First-principles data

[r2SCAN+rVV10] pristine Pt(111), surface Pt atom (bonded to 9 Pt, and to Ti of the adsorbate; 0.2 Å above the adsorbate-free surface's top heavy atom) beside the adsorbed product of the step Ti(NMe2)4 → Ti(NMe2)3* + NMe2*, coverage 0.94 per nm² (remark: the program warned about the relaxation's electronic state; the product may have lower forms): Pt-Pt bond length (min) = 2.74 Å, upper end of the Pt–Pt bond-length range = 2.92 Å, distance from surface Pt to the bonded Ti atom of the adsorbate = 2.42 Å